a-InGaZnO₄, O atom (bonded to 3 In; to 3 In and 1 Zn without the defect; 3.89 Å from the defect) at interstitial H (charge -1; as a hydroxyl; nearest metals Zn at 2.4 Å, Zn at 2.5 Å, Ga at 2.5 Å, Ga at 2.5 Å and In at 2.8 Å) by LAK on r²SCAN geometries (remark: such values missed their lab check; a learned potential made the glass; metals trap two of the electrons, and in HSE06 such forms are almost never as stable as charge +1) → electric quadrupole coupling constant C_Q of the O-17 nucleus 3.75 MHz
SiI₂N(CH₃)₂ bound to the silicon-terminated (101̄1) face of hexagonal-phase MoSi₂ by RPBE//rev-vdW-DF2 (remark: the same calculation in rev-vdW-DF2 missed its lab check) → formation energy referenced to gas-phase CH₄, NH₃, SiH₄, HI and H₂ 0.77 eV
amorphous InGaO_x (In/Ga = 3/1), O atom (bonded to 3 In; 3.48 Å from the defect) at an O vacancy (charge 0; the missing O was bonded to 3 In and 1 Ga; nearest metals Ga at 1.5 Å, In at 1.8 Å, In at 2.4 Å, In at 3.3 Å and Ga at 3.3 Å) by DFT-r2SCAN (remark: such values missed their lab check; a learned potential made the glass) → electric quadrupole coupling constant C_Q of the O-17 nucleus 6.16 MHz, asymmetry parameter η of the electric field gradient tensor 0.38
a-InGaZnO (In:Ga:Zn = 5:1:3), In atom (bonded to 5 O; 3.86 Å from the defect) at an O vacancy holding one H (charge -1; as H on metal; the missing O was bonded to 1 Ga and 2 Zn; nearest metals Zn at 2.0 Å, Zn at 2.0 Å, Ga at 2.1 Å, In at 2.6 Å and Ga at 3.3 Å) by DFT-r2SCAN (remark: such values missed their lab check, which had only other elements; a learned potential made the glass; metals trap two of the electrons, and in HSE06 such forms are almost never as stable as charge +1) → ¹¹⁵In quadrupolar coupling constant C_Q -157 MHz, asymmetry parameter η of the electric field gradient tensor 0.47
monoclinic (P21/c) ZrO₂ with Gd on 6.25% and Ce on 3.12% of cation sites and compensating vacancies on 1.56% of O sites, zero external stress, random alloy modelled by one Zr₂₉Gd₂CeO₆₃ SQS by DFT-HSE06 (remark: not checked against measurements) → mean electronic dielectric constant 4.49
Ru(0001) (clean surface), reaction HfCp(NMe2)3 → C11H22HfN3* + H* (by C-H scission; HfCp(NMe2)3 = (cyclopentadienyl)tris(dimethylamido)hafnium) at a full inhibitor layer of trimethoxy(propyl)silane (bound by Si(nPr)(OMe)3 → SiC6H15O3* + ½ H2; 1.9 per nm²), less one molecule per cell,, 1.57 nm² periodic slab model by rev-vdW-DF2//r²SCAN+rVV10 (remark: not checked against measurements) → apparent barrier (transition state vs. separated reactants) -1.02 eV, activation energy E_a referenced to the adsorbed state 0.69 eV, increase in TS energy caused by the inhibitor, relative to the uninhibited surface, each at its best site 1.31 eV, adsorbed-product state energy with respect to the isolated reactants -1.77 eV
alpha-quartz SiO2 (space group P3221), Hf on Si's site next to a vacancy of O, net spin 1 μB at charge +1 and 0 μB at charge 0 by DD-r²SCAN (remark: one charge is never the lowest (negative U)) → trap level E_t − E_v (+/0) 4.28 eV, trap depth E_c − E_t (+/0) 6.30 eV
sapphire (aluminum(III) oxide), Ru_Al, charge state -1, free-carrier scattering neglected, defect concentration 1 × 10²⁰ cm⁻³ by HSE06 (partly with r²SCAN force constants) + T-matrix and Boltzmann transport (remark: the same calculation in r2SCAN missed its lab check on dopants that give free carriers; the defect's scattering is probably a little low) → mean defect-induced phonon scattering rate at 2 THz 1.1 ns⁻¹, mean defect-induced phonon scattering rate at 3 THz 6.6 ns⁻¹, mean defect-induced phonon scattering rate at 4 THz 29 ns⁻¹, mean defect-induced phonon scattering rate at 6 THz 190 ns⁻¹, mean defect-induced phonon scattering rate at 8 THz 140 ns⁻¹, mean defect-induced phonon scattering rate at 12 THz 130 ns⁻¹
isolated system of one neutral nitrogen atom and one neutral lead atom, for the lowest-energy unrestricted determinant found by scalar-relativistic r²SCAN → ⟨S²⟩(R = 1.1 Å) 0.75, ⟨S²⟩(R = 1.2 Å) 0.75, ⟨S²⟩(R = 1.3 Å) 0.76, ⟨S²⟩(R = 1.4 Å) 0.76, ⟨S²⟩(R = 1.5 Å) 0.76, ⟨S²⟩(R = 1.6 Å) 0.76
monolayer α-In₂Se₃ (tetrahedral side down) sliding over monolayer α-In₂Se₃ (tetrahedral side up) from the AcBbA BcCaB to the AcBbA CaAbC configuration, biaxially strained by +4%, stacking written from the bottom layer up, anion sites capitalized by rev-vdW-DF2 (remark: not checked against measurements; sensitive to the choice of valence shells) → interlayer cohesive energy 15.89 meV Å⁻², τ_max for interlayer sliding 367 MPa
the gas-phase dissociative electron attachment e⁻ + SrH2 → SrH⁻ + H by r²SCAN-D4//ωB97X-D3(BJ) (remark: not checked against measurements) → E_th (thermochemical, 0 K) 1.60 eV
columbium (space group Im3̄m), Mn replacing Nb at the peak of the γ-surface path for a 1/2[11̄1] displacement on (110) by DFT-r2SCAN → Q_Bader(Mn), site nearest the fault plane -0.37 e, d_NN(Mn), site closest to fault plane 2.76 Å, Bader charge on Mn in the bulk-like region far from the fault -0.36 e, nearest-neighbor distance of Mn far from the fault 2.861 Å, relaxation volume far from the fault -3.8 Å3
monoclinic zirconium(IV) oxide (space group P2₁/c), B_Zr, charge state -1, B relaxed off-center, resembling an interstitial–vacancy pair by DFT-HSE06 → shortest B–Zr distance among the neighbors of B and of its initial site 2.55 Å, B–Zr stretching force constant for the nearest Zr among the neighbors of B and of its initial site 7.8 eV/Å², distance r(B–O) to the 4th nearest O (counting atoms neighbouring B or its site before relaxation) 3.12 Å, B–O bond-stretching force constant (4th closest O atom among the neighbours of B and of its original site) -0.9 eV/Å², distance r(B–O) to the 5th nearest O (counting atoms neighbouring B or its site before relaxation) 3.25 Å, B–O bond-stretching force constant (5th closest O atom among the neighbours of B and of its original site) -0.9 eV/Å²
gaseous SiH(vinyl), name: hydrido(vinyl)silicon by ωB97M-V//ωB97X-D3(BJ) → Si 3p character of the added electron's orbital in the geometry-optimised anion 77 %, C 2p character of the added electron's orbital in the geometry-optimised anion 22 %, root-mean-square orbital radius r_rms of the excess electron (relaxed anion) 2.2 Å
surface dissociation step Al(C₂H₅)₃F* + * → Al(C₂H₅)₃* + F* on Al/Rh-terminated RhAl(110) by harmonic transition-state theory on rev-vdW-DF2 (remark: this method missed its lab check on barriers; a bond is so stretched that an adsorbate may be little more than its pieces) → base-10 logarithm of the forward reaction rate constant in s⁻¹ at 200 °C 7.7, base-10 logarithm of the forward reaction rate constant in s⁻¹ at 300 °C 8.6, base-10 logarithm of the forward reaction rate constant in s⁻¹ at 400 °C 9.2
GaN, Tc atom occupying a Ga lattice site, total spin moment of 2 μB in the +2 charge state and 1 μB in the +1 charge state by HSE06 + one-dimensional multiphonon theory (remark: such values missed their lab check badly, and real capture can be far faster) → σ_p (direct multiphonon, 300 K, q = +1) 7.3e-23 cm², σ_p (direct multiphonon, 150 K, q = +1) 5e-24 cm², σ_p (direct multiphonon, 450 K, q = +1) 5.2e-22 cm², C_p (300 K, direct multiphonon capture, defect charge q = +1 before capture) 7.4e-16 cm³/s, thermal activation energy of σ_p near 300 K, hole capture by the defect in charge state +1 0.12 eV